crystal & symmetry & system & functional & remark & result \\
\hline
amorphous ternary oxide containing indium and gallium in a mole ratio of 1 to 1 & - & H atom (of a hydroxyl; nearest O at 1.008 and 1.60 Å; its O has Ga at 1.96 Å (which has 5 O), In at 2.09 Å (6 O)) at interstitial H (charge +1; as a hydroxyl; nearest metals Ga at 2.5 Å, Ga at 2.7 Å, In at 2.7 Å, In at 2.7 Å and Ga at 2.8 Å) & r2SCAN & such values missed their lab check, which had only other elements; a learned potential made the glass & C_Q(²H) 0.173 MHz; asymmetry parameter of the nuclear quadrupole interaction 0.06 \\
Mg on Zn's site with added H near the interface of amorphous Al2O3 on amorphous InGaZn4O7 & - & 2.4 Å into the amorphous InGaZn4O7 from interface 1 & HISS & one site in one model; not checked against measurements & binding energy with respect to atomic H (positive = exothermic binding) at E$_{F}$ = E$_{V}$ of amorphous InGaZn$_{4}$O$_{7}$ 5.66 eV; hydrogen binding energy (positive when bound, relative to the free atom) for a midgap Fermi level in amorphous InGaZn$_{4}$O$_{7}$ 3.96 eV; E$_{b}$(H) at E$_{F}$ = E$_{C}$ of a-InGaZn$_{4}$O$_{7}$ (vs. free H atom, E$_{b}$ > 0 means bound) 2.27 eV \\
dissociative attachment process e + ScOCl → O⁻ + ScCl in the gas phase & - & - & ωB97M-V//ωB97X-D3(BJ) & not checked against measurements; a ground state's spin is unsure; spin-contaminated & E$_{th}$ (thermochemical, 0 K) 5.43 eV \\
am-In$_{2}$O$_{3}$ & - & O atom (bonded to 4 In; 2.70 Å from the defect) at an O vacancy holding two H (charge +2; as one H on metal and a hydroxyl; the missing O was bonded to 4 In; nearest metals In at 2.1 Å, In at 2.5 Å, In at 2.8 Å, In at 2.9 Å and In at 3.5 Å) & r2SCAN & such values missed their lab check; a learned potential made the glass & ¹⁷O QCC (C_Q) -2.41 MHz; asymmetry parameter of the nuclear quadrupole interaction 0.70 \\
initially clean InP(110) after adsorption of 8.2 F atoms per nm² & - & 1.47 nm² cell & HSE06//r²SCAN+rVV10 & a rebuilt layer, which a real surface needn't reach; r2SCAN+rVV10 missed its lab check on level shifts & vacuum level shift relative to the unmodified surface, referenced to the electrostatic potential deep in the slab 1.18 eV \\
the aqueous conversion of [Cd(C2H4O7P2)(H2O)4]²⁻ (distorted octahedral, singlet, ligand bound by 2 phosphoryl O, protonated at alcohol O) to [Cd(C2H5O7P2)(OH)(H2O)2]²⁻ (trigonal bipyramidal, singlet, ligand bound by 2 phosphoryl O, protonated at alcohol O and phosphoryl O) & - & balanced by liquid water; ligand, in any protonation state: 1-hydroxyethane-1,1-diphosphonate & r²SCAN-D4/SMD//B3LYP-D4 with no outer waters & not checked against measurements & ΔG°(25 °C) 5.4 kJ/mol \\
wurtzite GaN & P63mc & Cr on Ga's site, charge +1, spin 1, about C3v symmetry, nucleus: N with 1 Cr at 1.88 Å and 3 Ga at 1.99 Å, 1.88 Å from the atom with the most spin, mean of 4 alike & HSE06 & - & smallest-magnitude principal value of the ¹⁴N hyperfine tensor -3.50 MHz; ¹⁴N HFC principal value A$_{ii}$ (second largest in magnitude) -3.71 MHz; ¹⁴N HFC tensor principal value of greatest magnitude -6.83 MHz; core contribution to A$_{iso}$(¹⁴N) 1.09 MHz \\
a-HfO$_{2}$ slab with 6.7 surface OH per nm² & - & tetrakis(dimethylamido)hafnium adsorbed on a full inhibitor layer of hexanethiol (bound by HexSH + OH* → C6H13S* + H2O; 4.2 per nm²), less one molecule per cell,, 1.19 nm² cell & transition-state theory on optB88-vdW//r²SCAN+rVV10 & not checked against measurements; one patch of a glass that a learned potential made; the reference layer relaxed to a lower form; with estimated vibrations & Arrhenius activation energy for molecular desorption (250 °C) 0.99 eV; log10 of the first-order rate constant for molecular desorption in s⁻¹ at 150 °C 7.3; log10 of the first-order rate constant for molecular desorption in s⁻¹ at 250 °C 9.6; log10 of the first-order rate constant for molecular desorption in s⁻¹ at 350 °C 11.1 \\
reaction CCCC* → 2 C2* on Al-terminated θ-CuAl2(001) & - & - & harmonic transition-state theory on rev-vdW-DF2 & this method missed its lab check on barriers; the surface itself rearranges & log₁₀ of the forward rate constant k$_{f}$ (s⁻¹) at 200 °C 1.2; log₁₀ of the forward rate constant k$_{f}$ (s⁻¹) at 300 °C 3.3; log₁₀ of the forward rate constant k$_{f}$ (s⁻¹) at 400 °C 4.8; log10 of the reverse rate coefficient in s⁻¹ per surface site at 300 °C, for unit coverages of the reacting species 3.4 \\
clean (110) surface of tungsten & - & reaction HfCp(NMe2)3 → C11H22HfN3* + H* (by C-H scission; HfCp(NMe2)3 = (cyclopentadienyl)tris(dimethylamido)hafnium) at a full inhibitor layer of C6H6 (bound by C6H6 → C6H5* + ½ H2; 2.7 per nm²), 1.48 nm² cell, gas at 10 Pa & transition-state theory on r²SCAN+rVV10 & not checked against measurements; a product has no bond to the surface, and might desorb; with estimated vibrations & log k$_{b}$ (base 10, backward reaction, s⁻¹) at 250 °C 8.0 \\
the gas-phase reaction MgCp(OSiMe3) → MgCp + OSiMe3 & - & - & ωB97M(2)//PBE0-D3(BJ) & not checked against measurements & bond dissociation energy at 298 K (as an enthalpy) 476.7 kJ/mol \\
transition state in the aqueous cleavage of the Si-O bond of Si(CH3)-O at a corner of the cage Si4O6, whose other corners bear H (a cluster model of a low-k organosilicate) by acid hydrolysis with H3O⁺ & - & 3 further explicit waters, etchant at 1 mol/L, direct path with no adduct; at this point: Si-O forms, Si-O breaks and 2 H transfers & B3LYP-D4/C-PCM & - & silicon–oxygen separation along the bond to the leaving group 1.985 angstrom; imag. freq. (abs. value) 541 1/cm; length of the partially formed Si-O bond 1.911 angstrom; angle between the incoming and leaving groups at the reaction center 176 deg \\
zincblende SiGe & - & silicon-site nitrogen, an ordered alloy, charge 0, Td symmetry & r2SCAN & the cell may be too small; may depend on the cell's size and k-points & interatomic distance d_N–Ge from the defect N, averaged over 4 adjacent Ge atoms 2.145 angstrom; total spin magnetic moment 1 μ_B \\
lanthanum- and yttrium-doped Pca2_1 HfO$_{2}$ with the two dopants on 6.25% and 6.25% of the cation sites respectively and 3.12% of the O sites vacant for charge compensation & - & stress-free, one quasi-random Hf28La2Y2O62 cell, uniform polarization reversal through the tetragonal structure & PBEsol & the same calculation in r2SCAN+rVV10 missed its lab check; includes an atom's hop to another site; the tetragonal structure is distorted; real films switch at far lower fields & intrinsic coercive field from the maximum slope of the switching path, forward 9.2 MV/cm; intrinsic coercive field from max. dE/dP along the path, backward switching 12.8 MV/cm \\
pristine (111) facet of Au & - & ordered monolayer of the thiol C11H24S (R-SH → RS* + ½ H2, R = undecyl), 3.92 molecules per nm², 2 per cell & BEEF-vdW on rev-vdW-DF2 geometries & not checked against measurements; without the herringbone reconstruction & substrate workfunction (WF) before SAM deposition 5.39 eV \\
CCHCHCHCHC* → CCHCHCHCC* + H* on Ir(111) precovered with 5.8 O/nm² & - & 1.03 nm² cell & optB88-vdW//rev-vdW-DF2 & the same calculation in rev-vdW-DF2 missed its lab check on clean surfaces' barriers; the barrier may be too high, as the path starts above the reactants' lowest state & E$_{TS}$ − E$_{IS}$, with the adsorbed reactant as initial state 1.88 eV; E$_{a}$ of the reverse step, with the products adsorbed apart as the reference 1.41 eV; transition-state energy relative to that on the clean surface, both referenced to the gas phase 1.33 eV \\